* Al(CH3)2Cl* dissociation to Al(CH3)Cl* + CH3* on NiAl(100)-Al: rev-vdW-DF2 (remark: this method missed its lab check; it probably has a faster way to split) transition-state energy relative to the adsorbed reactant 0.00 eV, transition-state energy referenced to the vapour-phase reactant -1.97 eV
* the reaction (CH3)2NNH2* → CH3N(CH2)NH2* + H* on Ru(0001) precovered with 0.6 cymene per nm², 1.59 nm² cell, cymene: p-cymene: rev-vdW-DF2 (remark: this method missed its lab check on clean surfaces' barriers) transition-state energy relative to the adsorbed reactant 0.62 eV
* surface reaction CH3OH_ads → CH2OH_ads + H_ads on single-crystal Rh(100): r²SCAN+rVV10//rev-vdW-DF2 (remark: the same calculation in rev-vdW-DF2 missed its lab check) transition-state energy relative to the adsorbed reactant 0.43 eV, transition-state energy referenced to the vapour-phase reactant -0.39 eV
* the reaction HfCpCl3* → HfCpCl2* + Cl* on Hf/N-terminated HfN(100): RPBE//rev-vdW-DF2 transition-state energy relative to the adsorbed reactant 0.30 eV, transition-state energy referenced to the vapour-phase reactant -1.13 eV